Simulation summary

HSE06 gives Fe3CrSn2P6O24 in R3 a theoretical band gap Eg of 1.66 eV.
HSE06 predicts that C14H11Cl2NO in Cc has a theoretical band gap Eg of 4.44 eV.